- gas-phase reaction CH3CHCCCH2 → CH2CCCH + CH3: optB88-vdW//PBE0-D3(BJ) (remark: not checked against measurements) heat of reaction, ΔH, at 298 K 340.1 kJ/mol